Ag8Zn2Sn (P2/m)
functional: r2SCAN
mean interband ε2 from 800 to 2500 nm: 40

KAgThS3 (Cmcm)
functional: r2SCAN + spin-orbit coupling
r2SCAN gap with the coupling: 2.85 eV

Au2SnTe3 (Imm2)
functional: r2SCAN+rVV10
remark: metallic, and in good metals electrons carry most of the heat
bulk over shear modulus: 3.92
longitudinal sound speed: 3.07 km/s
transverse sound speed: 1.34 km/s
mean sound speed: 1.51 km/s
Debye temperature: 142 K
minimum lattice thermal conductivity: 0.32 W/(m K)

SrSn3Br8 (R-3m)
functional: r2SCAN+rVV10
bulk modulus: 17 GPa